DFT results

Q: What does r2SCAN give for a neutral O vacancy in KMgBO3 (P213)?
A: The total magnetic moment change ΔM upon vacancy formation is 0.00 Bohr magnetons.

Task: estimate the DD-r2SCANH with spin-orbit coupling result for SrSiTeO6 (P312, #149).
Answer: computed bandgap 7.23 eV

Task: estimate the r2SCAN+U result for NiS2O6F2 (P-3, #147).
Answer: enthalpy of formation -1.66 eV atom⁻¹

Task: estimate the RPA, on RPBE's structures result for the (001) facet of Y3Ga3Si (yttrium gallium silicide) (Imm2, #44) (sites: 2).
Answer: ΔE_ads of CO at the RPA level -1.03 eV

Q: What does r2SCAN give for Ni20Zn3B6 (Fm-3m)?
A: The enthalpy of formation is -0.27 eV atom⁻¹.

Task: estimate the B3LYP result for Mg8Hg7SiO16 (C2/m, #12).
Answer: enthalpy of formation -1.66 eV atom⁻¹

Q: What does the study of adsorption in BEEF-vdW (on RPBE's structures) give for the (001) surface of HfTi4Te10 (C2/m) (slab: large)?
A: The standard deviation of the hydrogen adsorption energy over the BEEF-vdW ensemble is 0.08 eV.

Task: estimate the r2SCAN result for Ru4Rh3 (P63/m).
Answer: enthalpy of formation 0.00 eV atom⁻¹

Q: What does r2SCAN, against HSE06's band edges give for interstitial Ag in beta-Ga2O3 (C2/m)?
A: The deepest defect energy level (above the VBM or below the CBM, whichever is closer) is 1.16 eV.

Q: What does RPBE give for a WC-type ZrS(10-11) slab?
A: The RPBE adsorption energy of O is -2.91 eV.

Task: estimate the r2SCAN result for the (001) facet of V4W3Al intermetallic (Pmmm, #47).
Answer: r2SCAN energy change on adsorption of H2O without dissociation -0.68 eV

Task: estimate the HSEsol result for Mg8Hg16Cd7ZnS32 (I-42m, #121).
Answer: computed bandgap 1.67 eV

Q: What does r2SCAN+rVV10 give for Hg3ZnTe4 (I-42m)?
A: The G is 16 GPa and the tensile modulus is 42 GPa.

Task: estimate the RPBE result for a Chevrel Mo3Se4(10-11) slab.
Answer: surface formation energy 0.15 J/m²

Task: estimate the r2SCAN+rVV10 result for Pb2SbI (R-3m, #166).
Answer: computed bandgap 0.09 eV

Q: What does r2SCAN give for the (331) facet of Sc2OsZn intermetallic (Fm-3m, #225)?
A: The workfunction is 3.59 eV.

Task: estimate the r2SCAN result for the (221) surface of MgPd5Hg2 (Cmmm) (slab: large).
Answer: ΔE_CH* (r2SCAN) 1.93 eV

Task: estimate the r2SCAN result for Si64C (Cmm2) (no spin).
Answer: ρ 2.31 g/cm^3 and E_coh 4.66 eV atom⁻¹

Task: estimate the r2SCAN+rVV10 result for Sn3Te4 (R-3m).
Answer: bulk modulus B_0 33 GPa

Task: estimate the r2SCANh result for Ba8Sr7MgTi16O48 (I4/mmm, #139).
Answer: average volume per atom 12.2 A^3/atom

In experiments on CsSnS3 (P-1), the density is 3.78 g/cm³ (triclinic, single crystal, X-ray density).
Task: estimate the r2SCAN+rVV10 result for CsSnS3 (P-1).
Answer: ρ 3.83 g/cm^3, energy above the lowest-energy combination of other phases -13 meV/atom and E_coh 3.57 eV atom⁻¹

Task: estimate the r2SCAN+rVV10 result for Tl2Mg3Cl8 (C2/m).
Answer: enthalpy of formation -1.90 eV atom⁻¹

Q: What does r2SCAN give for ErBi2O4Cl (P4/mmm, #123)?
A: The ρ is 8.61 g/cm^3 and the energy above the lowest-energy combination of other phases is -73 meV/atom.

Q: What does r2SCAN give for YSc3O6 (yttrium scandium oxide) (Ia-3, #206)?
A: The enthalpy of formation is -3.84 eV atom⁻¹.